Simulation summary

4H-silicon carbide [P6₃mc, No. 186], P_Si-Oᵢ associate, 4H polytype, charge 0, spin 1/2, on the hexagonal site of Si, about Cs symmetry
functional: r2SCAN on HSE06 geometries
remark: this charge is never the stable one
spin population summed over all C atoms: 0.35 electrons
spin population summed over all O atoms: 0.02 electrons
spin population summed over all P atoms: 0.30 electrons
spin population summed over all Si atoms: 0.34 electrons